Within DFT-LDA, Sn3Ge3SeS2Te3 (Cm, No. 8) is found to have a ΔE_mix vs. R3m SnGeSeTe and R3m SnGeSTe of 2.252 meV per atom.